Calculated properties

Calculations on a 2-atom Pt nanocluster on W(110) with O occupying threefold hollows in a (2×1) superstructure at 50% of a monolayer (energetically best arrangement flat on the substrate) with r²SCAN+rVV10 yield a minimum Pt–Pt distance within the cluster of 2.82 angstrom, a shortest interatomic distance to W in the surface of 2.55 angstrom, a Bader charge transfer from the cluster to the support (positive when the cluster loses electrons) of -1.06 e, a cluster net spin magnetic moment from Hirshfeld analysis of 0.0 Bohr magnetons and an adhesion energy from a single-point free-cluster reference at the supported geometry (positive if bound) of 9.45 eV. Calculations on the reaction Zr(NEtMe)4 → Zr(NEtMe)3* + NEtMe* (dissociative adsorption) on bare Si(100)-p(2×2) with buckled dimers (computational cell spanning 1.18 nm^2) with r²SCAN+rVV10 (remark: crowded by its periodic images; the saddle covers only a later part of the step; so low a frequency is only rough) yield a lower limit of the transition-state imaginary vibrational frequency of 49 cm-1. Calculations on SiH3CH3 adsorbed on Si-terminated PtSi(011) (axes b < a < c) precovered with 4.4 PF3 per nm² (1.58 nm² cell) with rev-vdW-DF2 (remark: the layer rearranges into a lower form than its reference; the search may have missed a lower arrangement of the layer) yield an intra-adsorbate C–H bond length of 1.10 angstrom, an intra-adsorbate C–Si bond length of 1.88 angstrom and a longest Si-H bond length in the adsorbate of 1.51 angstrom. With DFT-PBEsol, we obtain for the band of the bend of OH bonded to Ga and In (the lower in wavenumber of 2 such; one mode per cell) at the reacting site after the step O-H* + O-Si(SiCl3)Cl2* → (O)2Si(SiCl3)Cl* + HCl (earlier: Si2Cl6 binds at O-H and loses Cl as HCl; SiCl3 = trichlorosilyl) on amorphous InGaZnO4 slab bearing 6.9 OH per square nanometer of surface (slab model with a cell area of 1.2 nm²) (remark: such values missed their lab check in r2SCAN+rVV10; one small patch, and a learned potential made the glass; another conformer than in r2SCAN+rVV10; the product may have lower forms; less sure, as it couples to atoms that were held) a band position (harmonic approximation) of 434 cm-1.